{"compound": "MoWTi2S2Se6", "space_group": "Pmm2", "system": "biaxial ε∥ = -2%, (010) plane", "method": "HISS+SOC", "density of states within about 0.4 eV of the Fermi level [states/eV per atom]": 0.233}
{"compound": "NbTiSi4", "space_group": "P-1", "method": "vdW-DF", "density of states within about 0.4 eV of the Fermi level [states/eV per atom]": 0.424}
{"compound": "Cu2SiO4", "space_group": "I-42d", "system": "ε_biax = +1.6% in the (001) plane, all other strains zero", "method": "r²SCAN", "density of states within about 0.4 eV of the Fermi level [states/eV per atom]": 0.388, "spin polarisation near the Fermi level [%]": -81.24, "largest spin moment on one atom [μB]": 0.700, "energy relative to the unstrained cell [meV/atom]": 5.811, "mean in-plane stress, positive in tension [GPa]": 5.080}
{"compound": "Sn2Sr4Si3Ge", "space_group": "Cm", "method": "PBEsol", "density of states within about 0.4 eV of the Fermi level [states/eV per atom]": 0.407, "shear modulus (Hill average) [GPa]": 29.97, "Young's modulus (Hill average) [GPa]": 74.11, "highest zone-centre vibration of the computed cell [cm⁻¹]": 407.4, "energy of mixing from Sr2SnGe2 and Sr2SnSi2 in the Cmmm structure [meV/atom]": 1.586, "Poisson's ratio (Hill average)": 0.236}
{"compound": "Mn3WMo2Nb3Ta3", "space_group": "Imm2", "method": "r²SCAN", "density of states within about 0.4 eV of the Fermi level [states/eV per atom]": 0.640, "highest zone-centre vibration of the computed cell [cm⁻¹]": 258.5, "energy of mixing from TaNbMoMn and TaNbWMn in the F-43m structure [meV/atom]": -0.444}
{"compound": "La3Y3Zn3AlGa2", "space_group": "Imm2", "method": "PBEsol", "density of states within about 0.4 eV of the Fermi level [states/eV per atom]": 0.791, "shear modulus (Hill average) [GPa]": 33.75, "Young's modulus (Hill average) [GPa]": 85.48, "highest zone-centre vibration of the computed cell [cm⁻¹]": 231.1, "energy of mixing from LaYZnAl and LaYZnGa in the F-43m structure [meV/atom]": -1.032, "Poisson's ratio (Hill average)": 0.266}
{"compound": "Ca4LiP3N6", "space_group": "Im-3m", "system": "cell parameters taken from LiCa4B3N6", "method": "SCAN", "density of states within about 0.4 eV of the Fermi level [states/eV per atom]": 0.362}
{"compound": "In3GaN2Sb2", "space_group": "Cm", "method": "LDA", "density of states within about 0.4 eV of the Fermi level [states/eV per atom]": 0.180}
{"compound": "BiHf2Zn2Sb", "space_group": "Imma", "method": "BEEF-vdW", "density of states within about 0.4 eV of the Fermi level [states/eV per atom]": 0.415}
{"compound": "AlB2-type TiB2", "space_group": "P6/mmm", "method": "r²SCAN", "density of states within about 0.4 eV of the Fermi level [states/eV per atom]": 0.136, "Drude plasma energy (in the basal plane) [eV]": 3.789, "resistivity times mean free path, ρλ (mean over directions) [10⁻¹⁶ Ω m²]": 22.92, "resistivity times mean free path, ρλ (in the basal plane) [10⁻¹⁶ Ω m²]": 21.09, "resistivity times mean free path, ρλ (along c) [10⁻¹⁶ Ω m²]": 27.73}
{"compound": "V3CrMo", "space_group": "Cmcm", "method": "MS2", "density of states within about 0.4 eV of the Fermi level [states/eV per atom]": 1.141}
{"compound": "WHfVC3", "space_group": "P-3m1", "method": "r2SCAN+SOC", "density of states within about 0.4 eV of the Fermi level [states/eV per atom]": 0.392}
{"compound": "Co4Ru2ScZrC2", "space_group": "I4/mmm", "method": "PBEsol+SOC", "density of states within about 0.4 eV of the Fermi level [states/eV per atom]": 0.564, "largest spin moment on one atom [μB]": 0.278, "largest orbital moment on one atom, in size [μB]": 0.002}
{"compound": "zirconium digermanide", "space_group": "P2_1/m", "method": "LDA", "density of states within about 0.4 eV of the Fermi level [states/eV per atom]": 0.292}
{"compound": "Th2SiGeSe2", "space_group": "Immm", "method": "r²SCAN", "density of states within about 0.4 eV of the Fermi level [states/eV per atom]": 0.185, "highest zone-centre vibration of the computed cell [cm⁻¹]": 299.7}
{"compound": "TaTi3Se6Te2", "space_group": "P2/m", "system": "cell parameters taken from Hf3TaSe6Te2", "method": "HSE06", "density of states within about 0.4 eV of the Fermi level [states/eV per atom]": 0.385}